| formula | space group | method | result |
|---|---|---|---|
| BaSr2S3 | P-3m1 | PBE0 | calculated smallest direct gap 4.337 eV |
| V3HfC2N2 | P3m1, #156 | DFT-HSE06 | density of states N(E) averaged over approximately E_F ± 0.2 eV 0.476 states/eV per atom |